Simulation summary

* Hf2GaN (R-3m): DFT (r2SCAN) density 11.91 g/cm³, mean distance to the nearest neighbour 2.398 Å, lattice constant a 3.203 Å, lattice constant c 20.75 Å, mean distance from the Hf site to its 3 nearest neighbours 2.241 Å
* full-Heusler TiCo2Ga, +1.5% biaxial strain in the (001) plane: DFT (r2SCAN) (remark: without LO-TO splitting) highest zone-center phonon 277 cm-1
* La2ZrScGe2 (Immm): optB88-vdW calculated band gap 0.00 eV
* MgSe2 (R-3m), +3.6% biaxial strain in the (0001) plane: DFT (r2SCAN) volume 26.3 Å³/atom
* Al2BAs3 (P3m1), +1% uniaxial strain along [0001]: DFT (r2SCAN) lowest optical phonon at the zone centre (negative if imaginary) 71.50 cm⁻¹, mean lattice thermal conductivity at 300 K 35.98 W/(m K), lattice thermal conductivity across the c axis at 300 K 38.18 W/(m K), lattice thermal conductivity along the c axis at 300 K 31.58 W/(m K), mean lattice thermal conductivity at 300 K with a single isotope of each element 36.16 W/(m K)
* InAl3N4 (R3m), +3.6% biaxial strain in the (0001) plane: WC calculated band gap 1.50 eV
* SnCd4Se4Te (R3m): r²SCAN+rVV10 density of states within about 0.2 eV of the Fermi level 0.126 states/eV per atom
* CdPbSn2S3Se (Pm), on the lattice of PbGeSn2S3Se: WC calculated band gap 0.00 eV
* CuAgCdSnS2Te2 (C2): HISS calculated smallest direct gap 0.970 eV
* MgCdZnO3 (P21/m): DFT-PBEsol hole mass (harmonic mean over directions) 0.897 m_e, shear modulus (Hill average) 59.35 GPa, Young's modulus (Hill average) 158.0 GPa, Poisson's ratio (Hill average) 0.331, longitudinal speed of sound in a polycrystal 6.023 km/s
* RbKCaSnO4 (P2/m): DFT (LDA) (remark: doubtful: it includes the strain energy of another functional's geometry) energy of mixing from K2CaSnO4 and Rb2CaSnO4 in the P2/m structure -13.13 meV/atom
* HfSn3S6Se2 (C2/m): DFT (r2SCAN) volume 24.5 Å³/atom
* ZnCN2 (R-3m): DFT-PBEsol static dielectric constant 17.0
* ZrRuFeSn (F-43m): r²SCAN+rVV10 formation energy -0.35 eV/atom
* L11 PtAg (R-3m): DFT (r2SCAN) density of states within about 0.2 eV of the Fermi level 0.377 states/eV per atom, mean Fermi velocity 9.067 10⁵ m/s
* CaCoPtO6 (P312), on the lattice of CaIrPtO6: DFT (r2SCAN) magnetic moment 0.33 μB/atom